Q: What does r2SCAN+rVV10 give for PbLa₂TiO₆ (space group R32) (under 6 GPa pressure)?
A: The V/N is 15.9 A^3/atom.